## monoclinic LiBH4·H2O in P21/c
r2SCAN+rVV10 results
electric field gradient V_zz at Li: 0.102 ×10²¹ V/m²
lithium electric field gradient (EFG) asymmetry parameter: 0.28
magnitude of C_Q(Li): 0.098 MHz
highest Li NQR frequency: 0.050 MHz
electric field gradient V_zz at B: 0.187 ×10²¹ V/m²
boron electric field gradient (EFG) asymmetry parameter: 0.70

## orthorhombic Y3Rh3Zn in Cmcm
r2SCAN results
electric field gradient V_zz at Zn: 8.90 ×10²¹ V/m²
zinc electric field gradient (EFG) asymmetry parameter: 0.44
magnitude of C_Q(Zn): 26.3 MHz
highest Zn NQR frequency: 7.60 MHz

## monoclinic Sr4AsI5 in C2/m
r2SCAN+rVV10 results
electric field gradient V_zz at As: 0.76 ×10²¹ V/m²
arsenic electric field gradient (EFG) asymmetry parameter: 0.90
magnitude of C_Q(As): 5.74 MHz
highest As NQR frequency: 3.23 MHz

## Cs2CdNiF6 in Fm-3m
r2SCAN+U results
electric field gradient V_zz at Cs: 0.00 ×10²¹ V/m²
electric field gradient V_zz at Cd: 0.012 ×10²¹ V/m²
cadmium electric field gradient (EFG) asymmetry parameter: 0.00
electric field gradient V_zz at Ni: 0.00 ×10²¹ V/m²
electric field gradient V_zz at F: 10.6 ×10²¹ V/m²
fluorine electric field gradient (EFG) asymmetry parameter: 0.00

## Ca2BiPtO6 in P21/c
r2SCAN results
electric field gradient V_zz at Ca: -3.01 ×10²¹ V/m²
calcium electric field gradient (EFG) asymmetry parameter: 0.66
magnitude of C_Q(Ca): 2.97 MHz
highest Ca NQR frequency: 0.608 MHz
electric field gradient V_zz at Bi: -6.60 ×10²¹ V/m²
bismuth electric field gradient (EFG) asymmetry parameter: 0.61

## C2H8NNaO6P2 in P-1
r2SCAN+rVV10 results
electric field gradient V_zz at Na: 0.73 ×10²¹ V/m²
sodium electric field gradient (EFG) asymmetry parameter: 0.41
magnitude of C_Q(Na): 1.85 MHz
highest Na NQR frequency: 0.949 MHz
electric field gradient V_zz at N: 3.01 ×10²¹ V/m²
nitrogen electric field gradient (EFG) asymmetry parameter: 0.17

## orthorhombic In4GeS3 in Pmmn
r2SCAN+rVV10 results
electric field gradient V_zz at Ge: 2.85 ×10²¹ V/m²
germanium electric field gradient (EFG) asymmetry parameter: 0.01
magnitude of C_Q(Ge): 13.5 MHz
highest Ge NQR frequency: 2.25 MHz

## orthorhombic VRhP in Pnma
r2SCAN results
electric field gradient V_zz at P: 0.99 ×10²¹ V/m²
phosphorus electric field gradient (EFG) asymmetry parameter: 0.95

## tetragonal BaAg2Al2 in I4/mmm
r2SCAN results
electric field gradient V_zz at Al: -0.94 ×10²¹ V/m²
aluminum electric field gradient (EFG) asymmetry parameter: 0.00
magnitude of C_Q(Al): 3.32 MHz
highest Al NQR frequency: 0.995 MHz

## triclinic CuCm2(SO4)2(TeO3)2 in P-1
r2SCAN+U results
electric field gradient V_zz at Cu: -18.1 ×10²¹ V/m²
copper electric field gradient (EFG) asymmetry parameter: 0.31
magnitude of C_Q(Cu): 96.4 MHz
highest Cu NQR frequency: 49.0 MHz
electric field gradient V_zz at Te: -48.6 ×10²¹ V/m²
tellurium electric field gradient (EFG) asymmetry parameter: 0.18

## Mg3RuPd2Ga3 in P-62m
r2SCAN results
electric field gradient V_zz at Ga: -7.47 ×10²¹ V/m²
gallium electric field gradient (EFG) asymmetry parameter: 0.12
magnitude of C_Q(Ga): 30.9 MHz
highest Ga NQR frequency: 15.5 MHz

## monoclinic Ba2Mg3Pd2 in C2/m
r2SCAN results
electric field gradient V_zz at Ba: -9.58 ×10²¹ V/m²
barium electric field gradient (EFG) asymmetry parameter: 0.42
magnitude of C_Q(Ba): 54.7 MHz
highest Ba NQR frequency: 28.1 MHz
electric field gradient V_zz at Pd: 7.37 ×10²¹ V/m²
palladium electric field gradient (EFG) asymmetry parameter: 0.87